[r²SCAN+D3(BJ)-ATM] Sr₃VPO₈ [R3m, No. 160] (remark: doubtful): mean electron effective mass = 5.86 m_e